Calculated properties

Crystal & Symmetry & Theory & Result \\
\hline
Ge4SSeTe2 & No. 160 & r2SCAN & length of lattice vector a 4.026 Å; cell length c 42.92 Å; density 5.431 g/cm3; ⟨dNN⟩ 2.695 Å; shortest Ge nearest-neighbour distance 2.580 Å; distance from Ge to its farthest first-shell neighbor 3.295 Å \\
MgCd2Hg2S5 & R3m & AM05 & V/N 25 Å3/atom \\